First-principles data

| formula | space group | system | theory | remark | result | expt. |
|---|---|---|---|---|---|---|
| InGaAlP3 | P3m1 | (11-20) surface, 8.0 Å film | LAK | - | electron affinity (EA) 3.90 eV | - |
| HfZrSe$_4$ (hafnium zirconium selenide) | P2$_1$/m, monoclinic | - | PBE+D3(BJ) | - | unit-cell edge length a 8.840 Å; b-axis lattice constant 3.734 Å; unit-cell parameter c 8.851 Å; theoretical density 6.669 g/cc; mean nearest-neighbor separation 2.670 Å; conventional-cell β 93.58 ° | - |
| EuTe (europium monotelluride) | Fm-3m, cubic | (001)-oriented surface, 15.9 Å film | LDA | doubtful: it includes the strain energy of another functional's geometry | E$_{surf}$ 0.49 J/m2 | - |
| SnSiO$_4$ | Cmmm, orthorhombic | (010)-oriented surface, 13.0 Å film | r2SCAN | doubtful: it includes the strain energy of another functional's geometry | E$_{surf}$ 1.45 J/m2 | - |
| antifluorite diiridium phosphide | - | neutral P self-interstitial, 24-atom cell, P-rich | MACE-MPA-0 (machine-learned potential) | - | formation energy E$_f$ 2.82 eV | - |
| TiMoS$_2$Te$_2$ | P-6m2, hexagonal | substitutional Br on the S site, 1 in 8 | LDA | doubtful: it includes the strain energy of another functional's geometry | energy of substitution 1.15 eV | - |
| tetragonal tungsten silicide | I4/mmm, tetragonal | (101)-oriented surface, 8.9 Å film | PBE | - | work function Φ 5.15 eV | WSi2 (I4/mmm): work function = 4.7 eV (approximate mid-value of reported values) |
| Pd-Au compound PdAu$_3$ | I4/mmm, tetragonal | - | r2SCAN | - | average DOS within approximately ±0.4 eV of the Fermi level 0.297 states/eV per atom | - |